An O atom (bonded to 1 In, 1 Ga and 2 Zn; 3.02 Å from the defect) at interstitial H (charge -1; as H on metal; nearest metals Zn at 1.6 Å, Ga at 2.0 Å, Zn at 2.2 Å, Zn at 2.8 Å and Ga at 2.9 Å) in non-crystalline InGaZnO4 formed by cooling at 3 kelvin per picosecond was studied in HSE06 on r2SCAN geometries (remark: such values missed their lab check; a learned potential made the glass; usually not the lowest form at this charge), where its ¹⁷O quadrupole coupling C_Q (eQV_zz/h) equals 1.74 MHz.